{"compound": "amorphous HfO2 with 6.7 F per nm²", "system": "surface Hf atom (bonded to 3 O and 3 F, and to S of the adsorbate; 2.7 Å below the adsorbate-free surface's top heavy atom) beside intact adsorbed H2S, coverage 0.84 per nm²", "method": "HSE06 ΔSCF on r2SCAN+rVV10 geometries", "remark": "its lab check passed, but had no case like this; one small patch, and a learned potential made the glass; the surface is metastable, as it has a lower form; its calibration, in a metal, may not carry over; less sure for a transition metal in a compound", "binding energy Eb of the hafnium 4f7/2 level with respect to the vacuum level of the surface without adsorbates (calibrated to one measured line) [eV]": 22.60}